When Pb3CdSe4 (space group C2/m) (-2.25% biaxial strain in the (010) plane) is calculated with PBEsol (remark: doubtful), the static permittivity is 83.1. When Li5PO (space group P4/mmm) is calculated with DD-PBE0, the theoretical smallest direct gap is 2.580 eV. When Na2KPOS3 (space group Cm) ((001)-plane biaxial strain: +1.5%) is calculated with r2SCAN, the energy relative to the unstrained cell is 1.006 meV/atom and the mean in-plane stress, positive in tension is 0.470 GPa. We ran r2SCAN on SnMg3S2Te2 (space group P3m1) (at 6 GPa) and found that its lowest optical phonon at the zone centre (negative if imaginary) is -48.59 cm⁻¹. When Al3PAsSb (space group P3m1) (+2.4% biaxial strain in the (11-20) plane) is calculated with WC, the theoretical smallest direct gap is 0.253 eV. We ran HSE06 on InAl2Co4Mn (space group Pmmm) (remark: doubtful) and found that its lowest optical phonon at the zone centre (negative if imaginary) is -446.4 cm⁻¹. We ran rVV10 on Sb2Te3 (space group Pnma) (remark: doubtful) and found that its mean electron mass is 0.10 m_e. We ran PET-MAD-S 1.6 (machine-learned potential) on CdPbSnSe3 (space group P3m1) and found that its volume is 26.6 Å³/atom. When MgGeN2 (space group R3m) is calculated with PET-OMat-S (machine-learned potential), the energy of formation is -0.43 eV/atom. We ran r2SCAN+D3(BJ) on ordered ZrTe1.75Se0.25 (space group P3m1) and found that its density is 6.107 g/cm³, its mean distance to the nearest neighbour is 2.829 Å, its lattice constant a is 7.913 Å, its lattice constant c is 6.705 Å, its mean distance from Te to its 3 nearest neighbours is 2.902 Å and its mean distance from Se to its 3 nearest neighbours is 2.689 Å. We ran PBEsol on SnHgSr (space group P63mc) (ε_[0001] = -2%, uniaxial) and found that its lowest optical phonon at the zone centre (negative if imaginary) is 56.20 cm⁻¹. We ran OFR2 on Sn2Al3RuSc3 (space group P-62m) and found that its density of states within about 0.2 eV of the Fermi level is 0.288 states/eV per atom. When W2Sn2SSe7 (space group P3m1) is calculated with LDA (remark: doubtful: it includes the strain energy of another functional's geometry), the energy of formation is -0.23 eV/atom. When GaRh3CaGe (space group P-6m2) is calculated with r2SCAN, the density of states within about 0.4 eV of the Fermi level is 0.437 states/eV per atom. When Cu4S3O (space group I-42m) (at 7.5 GPa) is calculated with LDA, the theoretical band gap is 0.00 eV. We ran RS-DDH on LaTe2 (space group C2/m) (+1.5% uniaxial deformation along [100], cell otherwise fixed) and found that its theoretical band gap is 0.91 eV.